compound, case, method, isotropic HFCC for ¹³C [MHz], anisotropic ¹³C HFC A_aniso (A∥ = A_iso + 2A_aniso) [MHz], Voronoi atomic spin population ρ [electrons], l = 0 projected spin population in the atom's PAW sphere [electrons], spin-up minus spin-down p occupation in the atom's PAW sphere [electrons]
4H-silicon carbide, "V_{Si} center, 4H polytype, charge -3, spin 1/2, on the quasi-cubic site of Si, about Cs symmetry, nucleus: C with 3 Si at 1.83 to 1.84 Å, with the most spin", hybrid DFT (HSE06), 115, 57.9, 0.665, 0.027, 0.330